{"formula": "wurtzite aluminum nitride", "case": "Zr_Al–Nᵢ center, charge -1, spin 1/2, about C1 symmetry, nucleus: Al with 4 N at 1.76 to 1.91 Å, 3.36 Å from the atom with the most spin", "xc": "HSE06 hybrid DFT", "remark": "this charge is never the stable one; the isotropic part lacks core polarization", "isotropic hyperfine parameter a for ²⁷Al [MHz]": -18.1, "axial part b of the aluminum-27 hyperfine interaction (A∥ = A_iso + 2b) [MHz]": 1.55}
{"formula": "alpha-alumina", "case": "La_Al–Cuᵢ center, charge 0, spin 1/2, about C1 symmetry, nucleus: Al with 6 O at 1.77 to 2.11 Å, 4.08 Å from the atom with the most spin", "xc": "PBEsol on HSE06 geometries", "remark": "this charge is never the stable one; the isotropic part lacks core polarization", "isotropic hyperfine parameter a for ²⁷Al [MHz]": 41.1, "axial part b of the aluminum-27 hyperfine interaction (A∥ = A_iso + 2b) [MHz]": 1.41}